{"compound": "AlNi2LiO4", "space_group": "Cmmm", "method": "r2SCAN+U", "ΔHf [eV atom⁻¹]": -2.1}
{"compound": "V2NaF6", "space_group": "Pmn2_1", "method": "DFT-r2SCAN", "ΔHf [eV atom⁻¹]": -3.2}
{"compound": "K2OsO6H4", "space_group": "I4/mmm", "method": "r2SCAN+rVV10", "ΔHf [eV atom⁻¹]": -1.1}
{"compound": "VOF2", "space_group": "P4/nmm", "method": "r2SCAN+rVV10", "ΔHf [eV atom⁻¹]": -3.0}
{"compound": "Cr2EuB6", "space_group": "Immm", "method": "DFT-r2SCAN", "ΔHf [eV atom⁻¹]": -0.5}
{"compound": "BePtC2N2", "space_group": "R3m", "method": "DFT-r2SCAN", "ΔHf [eV atom⁻¹]": -0.1}
{"compound": "ordered Hg0.25Cd0.25Zn0.5Te", "space_group": "I-4", "method": "r2SCAN+rVV10", "ΔHf [eV atom⁻¹]": -0.4}
{"compound": "AlV3Ta2", "space_group": "P6_3/mmc", "method": "DFT-r2SCAN", "ΔHf [eV atom⁻¹]": -0.2}